First-principles data

SevenNet-l3i5 (machine-learned potential) run on rhombohedral AsP (space group R3m, no. 160), (11-20) surface, 9.1 Å thick film finished: surface energy = 0.53 J/m²
PBE run on NiAs-type chromium monoantimonide (space group P63/mmc, no. 194), (11-20) surface, 8.0 Å thick film finished: work function = 4.59 eV
r2SCAN run on monoclinic Mo4S2Se3Te3 (space group Pm, no. 6) finished: mean density of states in a window of roughly ±0.4 eV centred on EF = 0.317 states/eV per atom
r²SCAN+D3(BJ)-ATM+SOC run on monoclinic HfZrSe2Te2 (space group P2/m, no. 10), two-dimensional (2D) nanosheet, 4-layer stack finished: mean density of states in a window of roughly ±0.2 eV centred on EF = 0.142 states/eV per atom